With GGA-PBEsol, we obtain for tetragonal CaAuSi3 (space group I4mm, #107) (remark: without LO-TO splitting) a top optical phonon of 385 cm⁻¹.
Calculations on trigonal Ca2H3Cl (space group P-3m1, #164) with r2SCAN+D3(BJ) yield a volume of 14 Å³ per atom.
With GGA-PBEsol, we obtain for Na2GaAlO4 (space group I-4) a mean electron mass of 0.38 electron masses.
With GGA-PBEsol, we obtain for Sr3Ca3GeO8 (space group C2/m) a static permittivity of 17.
Calculations on orthorhombic YNaSSe (space group Cmmm, #65) with evGW0@PBEsol yield a theoretical smallest direct gap of 3.150 eV.
With DFT-LDA, we obtain for monoclinic ordered Sn0.5Si0.5P (space group Cm, #8) a density of states within about 0.4 eV of the Fermi level of 0.083 states/eV per atom.
Calculations on 10H-ZnS with r²SCAN yield a lowest optical phonon at the zone centre (negative if imaginary) of 27.91 cm⁻¹, a mean electronic relative permittivity of 5.422, a long-wavelength refractive index (mean over directions) of 2.329 and a birefringence (extraordinary less ordinary index) of 0.004. Measurements on ZnS (phase not stated) find an electronic permittivity of 5.2 (optical dielectric constant) and a refractive index of 2.356 (Ag-activated). Measurements on ZnS (wurtzite, P63mc) find a size of the birefringence of 0.02.
Calculations on hexagonal CdAgBi (space group P6_3mc, #186) with HSE yield a lowest optical phonon at the zone centre (negative if imaginary) of 35.77 cm⁻¹.
With r²SCAN, we obtain for triclinic Au2SbAsS4 (space group P1, #1) a mean electron mass of 0.42 electron masses.
With r²SCAN, we obtain for monoclinic BaSr2Mg2As4 (space group C2/m, #12) a volume of 28 Å³ per atom.
With r²SCAN, we obtain for rhombohedral RaBaSe2 (space group R-3m, #166) (remark: without LO-TO splitting) a top optical phonon of 134 cm⁻¹.
Calculations on cubic ScAgZn2 (space group F-43m, #216) with r²SCAN yield a volume of 17 Å³ per atom.